Q: What does DFT-r2SCAN give for NpLa3O4Cl4 (P4mm)?
A: The formation energy from the elements is -3.41 eV atom⁻¹.

Task: estimate the DFT-r2SCAN result for CaZrS3O12 (R3c).
Answer: formation energy from the elements -2.17 eV atom⁻¹